Formula & Space group & System & Method & Remark & Result \\
\hline
CaCO3 & No. 62 & - & PBE+D3 & doubtful & hole effective mass mh* harmonically averaged over directions 2.696 mₑ \\
TiIr3Al8 & Cmmm & - & PBEsol & - & E_f -0.5 eV atom⁻¹ \\
CoPtNi2 intermetallic & No. 10 & - & WC & - & N(E) within ~0.2 eV of EF 1.351 states/eV per atom; mean Fermi speed 2.509 10⁵ m/s; spin polarisation of the electronic states near the Fermi level -70.82 %; maximum local spin moment 1.798 Bohr magnetons \\
Cs2TlGaI3F3 & No. 160 & - & PET-MAD-S 1.6 (machine-learned potential) & - & atomic volume 35 Å3/atom \\
SiGe & No. 51 & -1% biaxial strain in the (010) plane & rSCAN & - & calculated Eg^dir 0.728 eV \\
In4AlP5 & R3m & -2% uniaxial strain along [0001] & GFN1-xTB (tight binding) & - & atomic volume 25 Å3/atom \\
lanthanum nickel zinc silicide La2Ni3Zn3Si3 & No. 189 & - & PBE & - & net magnetic moment μ 0.0 μ_B/atom \\
rubidium platinum palladium fluoride Rb4PtPdF12 & No. 166 & -1.6% biaxial strain in the (0001) plane & PET-OMat-S (machine-learned potential) & - & strain energy 0.822 meV/atom; half-trace of the in-plane stress tensor (compression negative) -0.454 GPa \\
Si2GeO6 & No. 21 & -2.4% biaxial strain in the (001) plane, other dimensions held & PBEsol & - & average distance from each atom to its closest neighbor 1.615 Å; distance from germanium to the closest atom in its first coordination shell 1.716 Å; longest Ge–neighbour distance in the first coordination sphere 1.716 Å \\
B2NP & No. 164 & at 2 GPa & GFN1-xTB (tight binding) & - & N(E) within ~0.2 eV of EF 0.140 states/eV per atom \\
Ge3Si3N8 & C2 & +1.6% uniaxial strain along [001] & MACE-MPA-0 (machine-learned potential) & - & strain energy 1.672 meV/atom; uniaxial stress (tension positive) 3.137 GPa \\
Au3AgCu4Sn4 intermetallic & No. 38 & - & SevenNet-l3i5 (machine-learned potential) & - & atomic volume 19 Å3/atom \\
Al2PAs & No. 160 & - & PET-OMAD-S (machine-learned potential) & - & atomic volume 22 Å3/atom \\
lead hafnium titanium oxide Pb2HfTiO6 & No. 123 & - & PBEsol & - & hole effective mass mh* harmonically averaged over directions 0.430 mₑ \\
tungsten molybdenum antimonide WMoSb2 & No. 187 & - & PBE & - & atomic volume 20 Å3/atom \\
TiWRu2 intermetallic & No. 123 & - & MACE-MPA-0 (machine-learned potential) & - & elastic stiffness coefficient c44 122.9 GPa \\
tantalum hafnium carbide TaHf2C3 & No. 71 & - & PET-MAD-S 1.6 (machine-learned potential) & - & lowest zone-center optical phonon frequency (negative if imaginary) 110.2 cm⁻¹ \\
V2SSe3 & No. 156 & +1% biaxial strain in the (0001) plane & PBE+D3(BJ) & - & unit-cell edge length a 3.288 Å; lattice parameter c 12.05 Å; mass per unit volume 5.458 g/cm3; average distance from each atom to its closest neighbor 2.443 Å; distance from vanadium to the closest atom in its first coordination shell 2.357 Å; longest V–neighbour distance in the first coordination sphere 2.505 Å \\
hafnium zirconium titanium nitride HfZrTi4N6 & No. 12 & +1.6% uniaxial strain along [001] & PBEsol & - & atomic volume 10 Å3/atom \\
InSbSe2Te & No. 160 & -2% biaxial strain in the (0001) plane & GW (G0W0 from PBE) & doubtful: the step to a band edge, which was taken from another method's bands, may not hold here & calculated Eg 0.3 eV \\
Ni3Au intermetallic & No. 166 & - & EAM (force field) & - & bulk elastic modulus 132 GPa \\
aluminum nitride AlN & No. 225 & +2% uniaxial strain along [111] & PBE+D3 & - & strain energy 6.711 meV/atom; uniaxial stress (tension positive) 13.25 GPa \\
CSi2 & P3m1 & - & CHGNet 0.3.0 (machine-learned potential) & - & elastic stiffness coefficient c11 180.8 GPa; elastic stiffness coefficient c12 108.7 GPa; elastic stiffness coefficient c13 100.9 GPa; elastic stiffness coefficient c33 291.1 GPa; elastic stiffness coefficient c44 -0.33 GPa \\
tungsten molybdenum nitride WMoN2 & No. 164 & +3% shear strain between [0001] and [1-100] & PBE & - & average distance from each atom to its closest neighbor 2.162 Å; distance from molybdenum to the closest atom in its first coordination shell 2.161 Å; longest Mo–neighbour distance in the first coordination sphere 2.210 Å \\